Computed values

According to HSE06 hybrid DFT, boron on the aluminum site (B_{Al}) in wurtzite aluminum nitride (space group No. 186) (neutral) has an on-site spring constant k_min of boron in the most compliant direction of 16.6 eV/Å², a B self-force constant in the principal direction of intermediate stiffness of 16.6 eV/Å² and an on-site force constant of B along the stiffest direction of 18.1 eV/Å².

At the r2SCAN meta-GGA level, B on C's site in C (space group Fd-3m) (charge -1) shows a B self-force constant (same in all directions) of 42.0 eV/Å².

According to DFT (PBEsol), boron on the antimony site (B_{Sb}) in zinc-blende gallium antimonide (charge -2) (remark: the host's gap nearly or wholly closes in this functional) has a B self-force constant (same in all directions) of 11.3 eV/Å².

According to HSE06 hybrid DFT, B on As's site in zinc-blende InAs (space group F-43m) (charge -2) has a B self-force constant (same in all directions) of 11.6 eV/Å².

According to DFT (PBEsol), boron on the beryllium site (B_{Be}) in wurtzite beryllia (charge -1, B relaxed off the site) has an on-site spring constant k_min of boron in the most compliant direction of 22.4 eV/Å², a B self-force constant in the principal direction of intermediate stiffness of 26.0 eV/Å² and an on-site force constant of B along the stiffest direction of 29.1 eV/Å².

According to HSE06 hybrid DFT, boron on the phosphorus site (B_{P}) in zinc-blende indium(III) phosphide (charge -2) has a B self-force constant (same in all directions) of 12.5 eV/Å².

According to DFT (PBEsol), boron on the magnesium site (B_{Mg}) in rock-salt magnesia (charge +1, B relaxed off the site) has an on-site spring constant k_min of boron in the most compliant direction of 14.5 eV/Å², a B self-force constant in the principal direction of intermediate stiffness of 40.0 eV/Å² and an on-site force constant of B along the stiffest direction of 40.0 eV/Å².